At the DFT-HSE06 level, interstitial O in amorphous In-Ga oxide (In:Ga = 3:1) (at a site where it rests at charge 0 as a peroxide ion, with O bonded to In at 2.18 Å, In at 2.20 Å, In at 2.37 Å, and O bonded to Ga at 2.14 Å, In at 2.19 Å) (remark: a learned potential made the glass; not checked against measurements, and a related check on crystals missed; one site in one model) shows a transition level above valence band (0/-2) of 1.80 eV. According to r2SCAN+rVV10 with HSE06 band edges, W(i) in alpha-arsenic triselenide (remark: a lower state may be missing; spin-orbit coupling matters here, and is left out; less sure for a partly filled d or f shell) has a transition level above valence band (+2/+1) of 0.49 eV, a transition level below conduction band (+2/+1) of 1.51 eV, a transition level above valence band (+1/0) of 0.89 eV, a transition level below conduction band (+1/0) of 1.10 eV, a transition level above valence band (0/-2) of 1.51 eV and a transition level below conduction band (0/-2) of 0.49 eV. At the DD-PBE0 on r2SCAN geometries level, an extra La atom in amorphous AlN (mean over cells' lowest sites) (remark: not checked against measurements; a learned potential made the glass) shows a transition level above valence band (+3/+1) of 1.99 eV. According to r2SCAN with HSE06 band edges, Br(Ge) in zincblende Ge0.5Si0.5 (remark: a lower state may be missing) has a transition level above valence band (+1/0) of 0.71 eV and a transition level below conduction band (+1/0) of 0.39 eV. At the dielectric-dependent range-separated hybrid r2SCAN level, an adatom of O on free-standing monolayer MoSi2N4 (remark: such values missed their lab check) shows a transition level above valence band (+1/0) of 0.12 eV, a transition level below conduction band (+1/0) of 2.73 eV, a transition level relative to the vacuum level (+1/0) of -5.91 eV, a transition level above valence band (0/-1) of 0.83 eV, a transition level below conduction band (0/-1) of 2.01 eV and a transition level relative to the vacuum level (0/-1) of -5.19 eV. At the DFT-HSE06 level, Pt adatom on a freestanding 2H-MoSe2 monolayer (remark: the defect holds the carrier little better than the perfect sheet does; such values missed their lab check) shows a transition level above valence band (0/-1) of 2.15 eV, a transition level below conduction band (0/-1) of -0.18 eV and a transition level relative to the vacuum level (0/-1) of -3.57 eV. According to DD-r2SCAN, P on Al's site in α-Al2O3 in R-3c (net spin 0 μB at charge +2 and 1 μB at charge +1) (remark: one charge is never the lowest (negative U)) has a transition level above valence band (+2/+1) of 6.10 eV and a transition level below conduction band (+2/+1) of 4.05 eV. At the r2SCAN with HSE06 band edges level, La(Hf) in ordered Hf0.5Zr0.5O2 in P2_1 (an ordered alloy) (remark: less sure for a partly filled d or f shell; the host's gap may be too narrow; this method missed its lab check) shows a transition level above valence band (+1/-1) of 0.87 eV and a transition level below conduction band (+1/-1) of 4.84 eV. According to r2SCAN+rVV10 + SOC, Zn_Sn substitutional impurity in free-standing monolayer SnSe with a puckered honeycomb lattice (remark: such values missed their lab check) has a transition level above valence band (0/-2) of 1.44 eV, a transition level below conduction band (0/-2) of -0.14 eV and a transition level relative to the vacuum level (0/-2) of -3.20 eV. At the r2SCAN+rVV10 on r2SCAN geometries level, an extra Ca atom in amorphous SiO2 (mean over cells' lowest sites) (remark: not checked against measurements; a learned potential made the glass) shows a transition level above valence band (+2/0) of 3.85 eV. At the DD-RSH-CAM level, Fe(Ge) in germanium-I (remark: an unsure finite-size correction; spin-orbit coupling matters here, and is left out; may be too deep; less sure for a partly filled d or f shell; a charge may not be stable; this method missed its lab check) shows a transition level above valence band (-1/-2) of 0.64 eV and a transition level below conduction band (-1/-2) of 0.07 eV. Measurements on Ge (Fd-3m) find a defect level above the valence band of 0.34 eV (for Fe, double acceptor, first ionization level) and a defect level below the conduction band of 0.27 eV (for Fe, second level of double acceptor). According to rev-vdW-DF2, titanium interstitial embedded in the layer of an unsupported 2H-WSe2 monolayer (remark: the same atoms are lower as another defect; such values missed their lab check) has a transition level above valence band (-1/-2) of 2.20 eV, a transition level below conduction band (-1/-2) of -0.60 eV and a transition level relative to the vacuum level (-1/-2) of -3.12 eV. According to DD-RSH-CAM, P(Zn) in cubic zinc telluride (remark: spin-orbit coupling matters here, and is left out; a charge may not be stable) has a transition level above valence band (-1/-2) of 2.09 eV, a transition level below conduction band (-1/-2) of 0.72 eV, a transition level above valence band (-2/-3) of 2.18 eV and a transition level below conduction band (-2/-3) of 0.63 eV. At the HISS level, Ir(Ga) in IGZO (InGaZnO4) in P2/m (with its cations ordered, net spin 1 μB at charge +1 and 2 μB at charge 0) (remark: this method missed its lab check) shows a transition level above valence band (+1/0) of 2.59 eV and a transition level below conduction band (+1/0) of 1.46 eV. At the DFT-HSE06 level, P(Y) in YAl3N4 in Cm (an ordered alloy) (remark: the host's gap may be too narrow) shows a transition level above valence band (+2/0) of 3.51 eV and a transition level below conduction band (+2/0) of 0.23 eV. At the DFT-HSE06 level, Pd(Si) in 4H-silicon carbide (in its lowest form at each charge) (remark: not checked against measurements) shows a transition level above valence band (0/-1) of 1.56 eV, a pressure coefficient of the transition level's height above the valence band (0/-1) of 7 meV/GPa and a pressure coefficient of the transition level's depth below the conduction band (0/-1) of -5 meV/GPa. At the G0W0@r2SCAN + r2SCAN+rVV10 relaxation energies level, Ag(i) in hexagonal boron nitride (remark: a lower state may be missing; less sure for a partly filled d or f shell; the host's gap may be too narrow; not converged with the cell's size; not checked against measurements) shows a transition level above valence band (+1/0) of 4.37 eV and a transition level above valence band (0/-1) of 4.70 eV. At the DD-RSH-CAM level, Zn on Si's site in Si2ON2 in Cmc21 (remark: the host's gap may be too wide) shows a transition level above valence band (-1/-2) of 3.01 eV and a transition level below conduction band (-1/-2) of 5.10 eV. At the DD-RSH-CAM level, Cl on S's site in 3R-MoS2 in R3m (on the 3a site with 3 Mo neighbours at a mean 2.40 Å) (remark: this method missed its lab check) shows a transition level above valence band (+1/0) of 0.84 eV and a transition level below conduction band (+1/0) of 0.54 eV. According to DFT-HSE06, the In adatom defect in free-standing monolayer InSe (remark: depends on the cell's size; such values missed their lab check) has a transition level above valence band (0/-1) of 2.50 eV, a transition level below conduction band (0/-1) of -0.23 eV and a transition level relative to the vacuum level (0/-1) of -3.93 eV. At the DFT-r2SCAN level, a B(Mg)-B(Mg) pair in B1 magnesium oxide (in its lowest form at each charge) (remark: not checked against measurements) shows a transition level above valence band (+2/0) of 2.89 eV, a pressure coefficient of the transition level's height above the valence band (+2/0) of -11 meV/GPa and a pressure coefficient of the transition level's depth below the conduction band (+2/0) of 72 meV/GPa. At the DD-PBE0 on r2SCAN geometries level, an interstitial Co impurity in hydrogenated silicon nitride dielectric (amorphous SiN:H, [H] = 20 at.%) (mean over cells' lowest sites) (remark: not checked against measurements; the glass is a bond-switching model; this method may prefer other sites) shows a transition level above valence band (+1/-1) of 3.59 eV. At the DFT-HSE06 level, an adatom of Au on free-standing monolayer 1T-SnSe2 (remark: depends on the cell's size; such values missed their lab check) shows a transition level above valence band (0/-1) of 1.56 eV, a transition level below conduction band (0/-1) of -0.04 eV and a transition level relative to the vacuum level (0/-1) of -5.01 eV. At the G0W0@r2SCAN + r2SCAN+rVV10 relaxation energies level, C(i) in orthorhombic germanium selenide (remark: a charge may not be stable; a lower state may be missing; not converged with the cell's size; not checked against measurements) shows a transition level above valence band (+2/+1) of 0.34 eV. At the HISS level, Cd(i) in silicon-I (net spin 0 μB at charge +2 and 1 μB at charge +1) (remark: one charge is never the lowest (negative U); this method missed its lab check) shows a transition level above valence band (+2/+1) of 0.83 eV and a transition level below conduction band (+2/+1) of 0.58 eV. At the DD-PBE0 on r2SCAN geometries level, an extra Al atom in PSG with P:Si = 1:8 (mean over cells' lowest sites) (remark: not checked against measurements; the glass is a bond-switching model) shows a transition level above valence band (+3/+1) of 3.50 eV. At the DD-r2SCAN level, O(N) in beta-silicon nitride in P6_3/m (on the N site with 3 Si neighbours at a mean 1.74 Å, net spin 1 μB at charge -2 and 0 μB at charge -3, in a metastable form at charge -2) (remark: it has rearranged away from the named sites; one charge is never the lowest (negative U)) shows a transition level above valence band (-2/-3) of 4.27 eV and a transition level below conduction band (-2/-3) of 2.68 eV. According to dielectric-dependent range-separated hybrid r2SCAN, an adatom of H on free-standing monolayer WS2 (2H) under 2% biaxial compression (remark: the same atoms are lower as another defect; such values missed their lab check) has a transition level above valence band (+1/0) of 1.44 eV, a transition level below conduction band (+1/0) of 1.68 eV and a transition level relative to the vacuum level (+1/0) of -4.92 eV. According to dielectric-dependent range-separated hybrid r2SCAN, C substitutional at the S site of freestanding single-layer 1T-ZrS2 (remark: the same atoms are lower as another defect; one charge is never the lowest in HSE06 (negative U); such values missed their lab check) has a transition level above valence band (0/-1) of 1.78 eV, a transition level below conduction band (0/-1) of 1.07 eV and a transition level relative to the vacuum level (0/-1) of -5.72 eV. At the DFT-r2SCAN level, an interstitial Ru impurity in hydrogenated silicon nitride dielectric (amorphous SiN:H, [H] = 20 at.%) (mean over cells' lowest sites) (remark: not checked against measurements; the glass is a bond-switching model) shows a transition level above valence band (+2/+1) of 0.83 eV, a transition level above valence band (+1/0) of 1.25 eV and a transition level above valence band (0/-1) of 2.44 eV. According to DFT-HSE06, interstitial Co in anatase TiO2 in I41/amd (remark: a lower state may be missing; less sure for a partly filled d or f shell; the host's gap is unsure; this method missed its lab check) has a transition level above valence band (+4/+3) of 0.90 eV, a transition level below conduction band (+4/+3) of 2.78 eV, a transition level above valence band (+3/+2) of 2.03 eV and a transition level below conduction band (+3/+2) of 1.65 eV. At the DFT-r2SCAN level, an extra Sr atom in fluorosilicate glass (SiOF) with 7% F (mean over cells' lowest sites) (remark: not checked against measurements; the glass is a bond-switching model) shows a transition level above valence band (+2/0) of 4.18 eV.